Formula	Symmetry	Functional	Result
lithium vanadium fluoride LiV2F6	P4_2nm	PBE+U	magnetic moment 0.56 μB/atom
hafnium tin oxide Hf2SnO6	Pbcn	r2SCANh	calculated band gap 5.55 eV
Cs5I4Br	Cmmm	HSE06	formation energy -1.72 eV per atom
Ca2Co3Ge4Si	Ibam	r²SCAN	maximum local moment m_max 1.00 μB; magnetization 0.08 T; absolute DOS spin polarization at EF 6 %; energy of the lowest non-ferromagnetic order relative to the ferromagnetic state 3 meV per magnetic atom